FeCo6Ge3 in P21/m by r2SCAN => E_f 0.00 eV per atom